Computed values

Within HSE06, orthorhombic In3BP4 (Pmm2, no. 25) is found to have a mean electron effective mass of 0.30 m_e.
tetragonal K2SeI4 (I4/mmm, no. 139) was studied in r²SCAN-L, where its mean electron effective mass equals 0.52 m_e.
monoclinic CdZn3Se3Te (Cm, no. 8) was studied in r2SCAN, where its mean electron effective mass equals 0.12 m_e.
Within PBEsol, BaVAsO6 (P312) is found to have a mean electron effective mass of 0.97 m_e.
Within HSE06, monoclinic Ga2SbB2P5 (Cm, no. 8) is found to have a mean electron effective mass of 0.37 m_e.
Within LDA, cubic CsRbNaAlH6 (F-43m, no. 216) is found to have a mean electron effective mass of 0.37 m_e.
Within r2SCAN, LaYV2O8 (I-4m2) is found to have a mean electron effective mass of 1.21 m_e.
orthorhombic CsAuHgTe2 (Cmme, no. 67) was studied in r2SCAN, where its mean electron effective mass equals 0.48 m_e.
Within WC, tetragonal SrCa2NAs (P4/mmm, no. 123) (remark: doubtful: the gap is so narrow that the bands may be inverted) is found to have a mean electron effective mass of 0.12 m_e.
Within MS-PBEl, hexagonal RbKNaAs (P63mc, no. 186) is found to have a mean electron effective mass of 0.13 m_e.
Within PBEsol, orthorhombic Y2ScInN4 (Pmmm, no. 47) is found to have a mean electron effective mass of 0.21 m_e.
rhombohedral calcium hexafluoroplumbate (R-3, no. 148) was studied in WC, where its mean electron effective mass equals 0.62 m_e.
Within LDA, Na3Ag3Sb2 (R-3m) (remark: doubtful: the gap is so narrow that the bands may be inverted) is found to have a mean electron effective mass of 0.14 m_e.
Within LDA, orthorhombic Be4MgSe4Te (Imm2, no. 44) is found to have a mean electron effective mass of 0.41 m_e.
tetragonal GeTiN2O (I4mm, no. 107) was studied in r2SCAN, where its mean electron effective mass equals 0.28 m_e.
monoclinic Ba2MgCdZn2Se6 (C2/m, no. 12) was studied in PBEsol, where its mean electron effective mass equals 0.38 m_e.
monoclinic MgBePN3 (Cm, no. 8) was studied in r2SCAN, where its mean electron effective mass equals 0.52 m_e.
Within PBEsol, rhombohedral Ba2SrH3O3Br3 (R3, no. 146) is found to have a mean electron effective mass of 0.35 m_e.
cubic CaPb3F8 (Pm-3m, no. 221) was studied in PBEsol, where its mean electron effective mass equals 2.34 m_e.
trigonal magnesium germanium nitride (P3m1, no. 156) was studied in LDA (VWN) (remark: doubtful: the gap is so narrow that the bands may be inverted), where its mean electron effective mass equals 0.12 m_e.
rhombohedral magnesium cyanamide (R-3m, no. 166) (at 16 GPa) was studied in LDA, where its mean electron effective mass equals 0.91 m_e.
rhombohedral LiSr2O6I (R-3, no. 148) was studied in PBEsol+D3(BJ), where its mean electron effective mass equals 0.74 m_e.
tetragonal YIn4P5 (I-4m2, no. 119) was studied in HSE06, where its mean electron effective mass equals 0.13 m_e.
orthorhombic Sn3Si2Ge (Imm2, no. 44) was studied in MVS (remark: doubtful), where its mean electron effective mass equals 0.27 m_e.
Within r2SCAN, Rb2ThAu2Se4 (C2/m) is found to have a mean electron effective mass of 0.32 m_e.
Within HISS, tetragonal K2AlTlTe4 (I-42m, no. 121) is found to have a mean electron effective mass of 0.35 m_e.
Within GLLB-SC, tetragonal Sr2HfSe4 (I4/mmm, no. 139) is found to have a mean electron effective mass of 0.25 m_e.
Sc2WN4 (Fddd) was studied in PBEsol, where its mean electron effective mass equals 0.35 m_e.
ScGaAl2N4 (Cmmm) was studied in r2SCAN, where its mean electron effective mass equals 0.56 m_e.
Within r2SCAN, monoclinic CsNaPdO2 (C2/m, no. 12) is found to have a mean electron effective mass of 0.68 m_e.
Within r²SCAN+D3(BJ), SrMg2Si2O7 (Imm2) is found to have a mean electron effective mass of 0.42 m_e.
Within r2SCAN, monoclinic MgZn3Hg2S5Se (Cm, no. 8) is found to have a mean electron effective mass of 0.14 m_e.